Computed values

## ordered Sn0.75Ge0.25O2 (C222), neutral oxygen monovacancy (site 2 of 3), 36-atom cell
DFT (LDA) results
computed widest DOS gap near the Fermi level EF: 1.055 eV
computed energy separation between the highest filled and lowest empty states: 1.055 eV

## MgZrRhIn (F-43m), scandium dopant on a zirconium site, 1 in 16
DFT-PBEsol results
energy of substitution: 0.1 eV